Computed values

Task: estimate the r2SCAN-D4//ωB97X-D3(BJ) result for the gas-phase dissociative ionization e⁻ + NbO(OMe)3 → NbO(OMe)2⁺ + OCH3 + 2 e⁻ (remark: not checked against measurements).
Answer: Eth (thermochemical, 0 K) 11.48 eV

Task: estimate the B2GP-PLYP-D3(BJ)//ωB97X-D3(BJ) result for the gas-phase dissociative electron attachment e⁻ + SiF3(OPh) → SiF3⁻ + OPh (remark: not checked against measurements; spin-contaminated).
Answer: Eth (thermochemical, 0 K) 2.41 eV

Task: estimate the CCSD(T)//ωB97X-D3(BJ) result for the gas-phase ion-pair formation e⁻ + B(NMe3) → B⁻ + NMe3⁺ + e⁻ (remark: not checked against measurements).
Answer: Eth (thermochemical, 0 K) 8.48 eV

Q: What does ωB97M-V//ωB97X-D3(BJ) give for the gas-phase ion-pair formation e⁻ + AlMePh → AlPh⁺ + CH3⁻ + e⁻ (remark: not checked against measurements)?
A: The Eth (thermochemical, 0 K) is 9.29 eV.

Task: estimate the PBE0-D3(BJ)//ωB97X-D3(BJ) result for the gas-phase dissociative ionization e⁻ + PPhCl2 → PCl2 + Ph⁺ + 2 e⁻ (remark: not checked against measurements).
Answer: Eth (thermochemical, 0 K) 11.55 eV

Task: estimate the PBE0-D3(BJ)//ωB97X-D3(BJ) result for the gas-phase dissociative ionization e⁻ + Hf(NMe2)(OH) → Hf(OH)⁺ + NMe2 + 2 e⁻ (remark: not checked against measurements).
Answer: Eth (thermochemical, 0 K) 10.23 eV

Task: estimate the ωB97M-V//ωB97X-D3(BJ) result for the gas-phase electron-impact dissociative ionization e + PCl₂(SH) → PCl(SH)⁺ + Cl + 2e (remark: not checked against measurements).
Answer: Eth (thermochemical, 0 K) 11.14 eV

Task: estimate the B2GP-PLYP-D3(BJ)//ωB97X-D3(BJ) result for the appearance of I⁺ from gaseous ZrOI₂ under electron impact (co-products: ZrOI + 2 e⁻) (remark: not checked against measurements; includes a large, rough spin-orbit shift).
Answer: Eth (thermochemical, 0 K) 14.03 eV